Sn3PtSSe7 [Cm] by r²SCAN+SOC (remark: doubtful: it includes the strain energy of another functional's geometry) => heat of formation -0.4 eV atom⁻¹
Ti₄O₅ [I4/m, No. 87], +1% biaxial strain in the (100) plane by hybrid DFT (HSE06) => average volume per atom 10 Å³/atom
Fe₂Rh₃Pt₂Ni [Pmm2, No. 25], on the lattice of Fe2Co3Pt2Ni by r²SCAN-L => computed energy band gap 0.0 eV
C2H8CdI2N4S2 [P21/c] by r²SCAN+D3(BJ) => direction-averaged hole mass mh (harmonic mean) 1.306 m_0
Ti₂Co₃Al [P4/mmm, No. 123], -2.25% biaxial strain in the (001) plane, other dimensions held by DFT (PBEsol) (remark: doubtful) => elastic strain energy 17.54 meV atom⁻¹
TiPo [P6₃/mmc, No. 194] by r²SCAN+SOC => computed energy band gap 0.0 eV
TbPtAs [F4̄3m, No. 216] by PBEsol+U+SOC => D(E) averaged from about 0.2 eV below to about 0.2 eV above EF 0.024 states/eV per atom, largest local spin magnetic moment μ_spin 5.874 μ_B, largest single-atom μ_orb (magnitude) 1.399 μ_B
K5AgAs2 [R-3m] by DFT (PBEsol) (remark: doubtful) => direction-averaged hole mass mh (harmonic mean) 2.292 m_0
Pd₂GaS₃ [Cm, No. 8] by DFT (PBEsol) => heat of formation -0.5 eV atom⁻¹
MgHgZn₂Se₂S₂ [Cm, No. 8] by HISS+SOC => computed energy band gap 2.3 eV
H3Se2 [P1], at 3 GPa by r²SCAN+D3(BJ) => average volume per atom 14 Å³/atom
SrSnCuSe₃ [P2₁/m, No. 11] by PET-OMat-S (machine-learned potential) => heat of formation -0.8 eV atom⁻¹
Hf₂TiSiO₈ [Cmm2, No. 35], -3% biaxial strain in the (001) plane, other dimensions held by DFT (PBEsol) => nearest-neighbor distance averaged over all atoms 1.854 Å, shortest O nearest-neighbour distance 1.774 Å, longest O–neighbour distance in the first coordination sphere 2.055 Å
Au3Ag [Pmm2] by DFT (r2SCAN) => computed energy band gap 0.0 eV
AgC₂N₃ [Pnma, No. 62], -2.4% biaxial strain in the (100) plane by HSE12s => computed energy band gap 4.9 eV
NiAs-type VS, at 7.5 GPa by hybrid DFT (HSE06) => computed energy band gap 0.0 eV
FeTeCl₇ [P1, No. 1], at 4 GPa by DFT (r2SCAN) => magnetization M 0.6 μ_B/atom
BaCF [C2/m], +3% shear strain between [100] and [010] by hybrid DFT (HSE06) => nearest-neighbor distance averaged over all atoms 2.188 Å, shortest C nearest-neighbour distance 1.251 Å, longest C–neighbour distance in the first coordination sphere 1.251 Å
AmI₂ [P2₁/c, No. 14] by DFT (r2SCAN) (remark: doubtful) => minimum optical phonon frequency ω_min at the Γ point (imaginary modes negative) 29.28 cm^-1
Cd₄HgO₅ [C2/m, No. 12], +2.4% biaxial strain in the (001) plane by DFT (PBEsol) => elastic strain energy 7.237 meV atom⁻¹, mean in-plane normal stress in the tension-positive convention 3.614 GPa
NiPtAl₂ [P4/mmm, No. 123], on the lattice of RhPtAl2 by DFT (LDA) => D(E) averaged from about 0.2 eV below to about 0.2 eV above EF 0.462 states/eV per atom, mean magnitude of the group velocity on the Fermi surface 6.178 10⁵ m/s, largest local spin magnetic moment μ_spin 0.000 μ_B
InGa2Al3N6 [P3m1], -1.5% biaxial strain in the (0001) plane by PBE0@PBE => computed smallest direct gap 2.927 eV
PtPd₂Al [Fmmm, No. 69], -1% uniaxial strain along [100] by DFT (PBEsol) => average volume per atom 14 Å³/atom
NaLaHf₂O₆ [R3, No. 146] by DFT (PBEsol) => effective mass of electrons 1.45 m_0